1. near-interface Ga dangling bond (three N neighbours) with an extra Cl, SiO₂ on GaN(11̄00), at a depth of 0.6 Å in the GaN from interface 1: DFT (r2SCAN) (remark: one site in one model; shallow levels aren't counted; a lower structure may be missing) equilibrium defect charge state across the full band gap of GaN 0.00 e
2. nitrogen dangling bond with two Si neighbours and one Ga neighbour plus an added F atom, near the interface of Si₃N₄ grown on the polar faces of GaN, interface 1 between GaN (Ga face, (0001)) and amorphous Si₃N₄, 1.4 Å into the Si₃N₄: HISS (remark: one site in one model; shallow levels aren't counted; a lower structure may be missing) equilibrium defect charge state across the full band gap of GaN 0.00 e
3. O-for-N substitution near the interface of pseudomorphic Al₀.₂₅Ga₀.₇₅N on GaN(0001), depth 4.2 Å in the GaN, Ga-polar (0001) face against Al₀.₂₅Ga₀.₇₅N, interface 1: hybrid DFT (HSE06) (remark: one site in one model; shallow levels aren't counted) equilibrium defect charge state across the full band gap of GaN 1 e
4. Ga replacing Al near the interface between an Al₂O₃ overlayer and GaN(0001), interface 1 between GaN (Ga face, (0001)) and amorphous Al₂O₃, 4.8 Å into the Al₂O₃, 4 O nearest neighbours: DFT (r2SCAN) (remark: one site in one model; shallow levels aren't counted) equilibrium defect charge state across the full band gap of GaN 0.00 e